Calculated properties

Q: What does hybrid DFT (HSE06) give for vacant O site near the boundary between HfO2 and GaAs(110) (in amorphous HfO2, 2.0 Å from interface 1, where the upper (110) face of GaAs meets HfO2, with 3 bonds to Hf) (remark: one site in one model; one charge is only metastable; the glass itself may hold the carrier; this method missed its lab check)?
A: The vertical level above valence band of GaAs (charge -1 to 0) is 1.01 eV, the relaxation energy after the vertical transition (charge -1 to 0) is 0.50 eV and the mass-weighted displacement ΔQ between the charge states (0/-1) is 3.1 amu^½ Å.